Simulation summary

HSE06 gives an isolated sheet of Fe2Ga2S5 in P63/mmc, no. 194 (thickness 1 layer) (remark: not the ground state) a largest local magnetic moment (spin contribution) of 3.634 μB.